Calculated properties

| Formula | Space group | Case | Theory | Remark | Result |
|---|---|---|---|---|---|
| cubic indium phosphide | F4̄3m, cubic | γ-line for a rigid shift of 1/2[11̄0] on the (110) plane | PBEsol on r2SCAN geometries | not checked against measurements | unstable stacking fault energy γ_usf with in-plane relaxation also allowed 1094 mJ/m² |
| Cu3Au | Pm-3m | slip by 1/2[1-10] on (111), between atomic planes 2.12 Å apart, under 2% tensile biaxial strain in the plane | RPBE on r2SCAN geometries | not checked against measurements | unstable stacking energy, atoms relaxed only perpendicular to the fault plane 472 mJ/m²; GSFE at full slip (normal relaxation only) 110 mJ/m² |
| orthorhombic titanium disilicide | Fddd, orthorhombic | γ-line for a rigid shift of 1/2[011̄] on the (011) plane, spacing of the two atomic layers either side of the cut: 2.08 Å, lattice constants in the order b < a < c | RPBE on r2SCAN geometries | not checked against measurements | unstable stacking energy, atoms relaxed only perpendicular to the fault plane 1951 mJ/m² |
| cubic vanadium | Im3̄m, cubic | γ-line for a rigid shift of 1/2[11̄1] on the (110) plane, 2% biaxial tensile strain in the plane | PBEsol on r2SCAN geometries | not checked against measurements | unstable stacking energy, atoms relaxed only perpendicular to the fault plane 795 mJ/m² |